DFT results

According to DFT (PBE), 10H-ZnS [P63mc] (+2% (10-10) biaxial strain) has a strain energy of 6.291 meV per atom and an average of the two in-plane principal stresses (tension taken as positive) of 2.455 GPa.
At the PET-OMAD-S (machine-learned potential) level, a two-dimensional (2D) nanosheet of Mo2 Nb1 Re1 S8 (strained +2% along both in-plane axes) shows a strain energy of 10.37 meV per atom and an average in-plane stress (tensile positive) of 2.787 N/m.
At the PET-OMat-S+D3(BJ) (machine-learned potential) level, a two-dimensional (2D) nanosheet of Ca1 H4 O4 Zn1 (strained -0.5% along both in-plane axes) shows a strain energy of 0.230 meV per atom and an average in-plane stress (tensile positive) of -0.364 N/m.
According to EAM (force field), L12 Fe3Ni (under uniaxial strain of -1% in the [001] direction) has a strain energy of 0.221 meV per atom and a σ_uniaxial (tensile > 0) of -0.611 GPa.
According to DFT (PBEsol), SiGe [Pmma] (+1.2% biaxial strain in the (100) plane) has a strain energy of 3.480 meV per atom and an average of the two in-plane principal stresses (tension taken as positive) of 2.147 GPa.
At the DFT (PBEsol) level, Pb7 S1 Se3 Te3 [Cm] (+4.5% shear, axes [100] and [010]) (remark: doubtful: the cell's symmetry or starting geometry may have kept it from a lower structure) shows a strain energy of 2.866 meV per atom and a σ_shear of 0.678 GPa.
According to PET-OMat-S (machine-learned potential), Au2 Ge2 Li1 Na1 [Imm2] (+2.4% (100) biaxial strain) has a strain energy of 3.895 meV per atom and an average of the two in-plane principal stresses (tension taken as positive) of 1.098 GPa.
At the SevenNet-0 (machine-learned potential) level, C1 N1 Ti1 Zr1 [P4/mmm] (under uniaxial strain of +3% in the [100] direction) shows a strain energy of 9.656 meV per atom and a σ_uniaxial (tensile > 0) of 8.983 GPa.
According to SevenNet-0 (machine-learned potential), Fe1 Mn1 Ni5 Pt1 [Immm] (+2% uniaxial deformation along [001], cell otherwise fixed) has a strain energy of 3.088 meV per atom and a σ_uniaxial (tensile > 0) of 4.106 GPa.
According to GFN1-xTB (tight binding), ordered AlP0.375As0.625 [Pm] (under uniaxial strain of -2.4% in the [001] direction) has a strain energy of 4.037 meV per atom and a σ_uniaxial (tensile > 0) of -2.496 GPa.
According to PET-OMAD-S (machine-learned potential), As2 Sc2 Se2 Zr1 [Pmmm] (+1% (001) biaxial strain) has a strain energy of 2.945 meV per atom and an average of the two in-plane principal stresses (tension taken as positive) of 2.127 GPa.
According to DFT (PBEsol), Al1 In5 Pt3 [P3m1] (under uniaxial strain of -0.5% in the [0001] direction) (remark: doubtful) has a strain energy of 0.237 meV per atom.
According to DFT (PBEsol), CsRbGa6 [Cm] (+5.4% shear strain between [010] and [100]) has a strain energy of 5.929 meV per atom and a σ_shear of 1.393 GPa.
According to DFT (PBE), Cs2 I3 Rb1 [I4/mmm] (under uniaxial strain of +3% in the [001] direction) has a strain energy of 2.730 meV per atom and a σ_uniaxial (tensile > 0) of 0.459 GPa.
According to optB88-vdW, Br1 I1 Pb1 [R3m] ((0001) biaxial strain, ε∥ = +2.4%, ε⊥ = 0) has a strain energy of 5.255 meV per atom and an average of the two in-plane principal stresses (tension taken as positive) of 0.821 GPa.
At the MACE-MPA-0 (machine-learned potential) level, ordered Ga0.6Al0.4Sb [R3m] (under uniaxial strain of +1.5% in the [1-100] direction) shows a strain energy of 1.428 meV per atom and a σ_uniaxial (tensile > 0) of 1.031 GPa.
According to PET-OMAD-S (machine-learned potential), a two-dimensional (2D) nanosheet of Pt1 S4 Sn1 (+3% uniaxial strain along the shortest lattice vector, other dimensions fixed) has a strain energy of 7.423 meV per atom and a σ2D (uniaxial, tensile positive) of 2.108 N/m.
According to PET-MAD-S 1.6 (machine-learned potential), Al8 As3 P2 Sb3 [P3m1] (+2.4% uniaxial deformation along [0001], cell otherwise fixed) has a strain energy of 5.859 meV per atom and a σ_uniaxial (tensile > 0) of 3.132 GPa.
At the PET-MAD-S 1.6 (machine-learned potential) level, ordered Ga0.75Al0.25As [Pm] (-2% (001) biaxial strain) shows a strain energy of 9.408 meV per atom and an average of the two in-plane principal stresses (tension taken as positive) of -3.414 GPa.
According to DFT (PBE), Ba1 O6 Sr1 Ti2 [Fm-3m] ((111) biaxial strain, ε∥ = +3%, ε⊥ = 0) has a strain energy of 26.03 meV per atom and an average of the two in-plane principal stresses (tension taken as positive) of 10.56 GPa.
At the PET-OMAD-S (machine-learned potential) level, GaAlSb2 [P-4m2] (-2% biaxial strain in the (001) plane) shows a strain energy of 5.604 meV per atom and an average of the two in-plane principal stresses (tension taken as positive) of -1.587 GPa.
At the DFT (PBE) level, wurtzite InSb [P63mc] (+3.6% biaxial strain in the (11-20) plane, other dimensions held) shows a strain energy of 21.50 meV per atom and an average of the two in-plane principal stresses (tension taken as positive) of 2.751 GPa.
According to DFT (PBEsol), rutile GeO2 [P42/mnm] (under uniaxial strain of +1% in the [100] direction) has a strain energy of 0.452 meV per atom and a σ_uniaxial (tensile > 0) of 1.805 GPa.
According to PET-OMat-S (machine-learned potential), a two-dimensional (2D) nanosheet of I3 Sb1 (strained -0.8% along both in-plane axes) has a strain energy of 0.398 meV per atom and an average in-plane stress (tensile positive) of -0.127 N/m.
At the MACE-MPA-0 (machine-learned potential) level, O3 Ru1 Sr1 [C2/m] (+2% (100) biaxial strain) shows a strain energy of 2.098 meV per atom and an average of the two in-plane principal stresses (tension taken as positive) of 1.346 GPa.
At the PET-OMat-S (machine-learned potential) level, a two-dimensional (2D) nanosheet of ordered In0.5Ga0.5Se (+1.6% in-plane uniaxial strain perpendicular to the shortest lattice vector) shows a strain energy of 1.341 meV per atom and a σ2D (uniaxial, tensile positive) of 0.790 N/m.
At the SevenNet-l3i5 (machine-learned potential) level, Br1 Cl2 Cs1 Pb1 [P4/mmm] (under uniaxial strain of -3% in the [100] direction) shows a strain energy of 5.277 meV per atom and a σ_uniaxial (tensile > 0) of -1.489 GPa.
At the CHGNet 0.3.0 (machine-learned potential) level, A-type Y2O3 [P-3m1] (+1% biaxial strain in the (10-10) plane) shows a strain energy of 0.263 meV per atom and an average of the two in-plane principal stresses (tension taken as positive) of 0.388 GPa.
According to PET-OMat-S (machine-learned potential), Cr1 Fe1 O3 [R32] (+1.5% (11-20) biaxial strain) has a strain energy of 4.604 meV per atom and an average of the two in-plane principal stresses (tension taken as positive) of 4.639 GPa.
According to PET-OMAD-S (machine-learned potential), 2H-AlP (under uniaxial strain of +2% in the [1-100] direction) has a strain energy of 2.916 meV per atom and a σ_uniaxial (tensile > 0) of 2.279 GPa.
According to DFT (r2SCAN), ordered Sn0.5Ge0.5 [P3m1] (-2% (0001) biaxial strain) has a strain energy of 10.12 meV per atom and an average of the two in-plane principal stresses (tension taken as positive) of -2.730 GPa.
According to DFT (PBE), Cu3TeS3Cl [R3m] (+1.6% biaxial strain in the (0001) plane, other dimensions held) has a strain energy of 3.509 meV per atom and an average of the two in-plane principal stresses (tension taken as positive) of 1.824 GPa.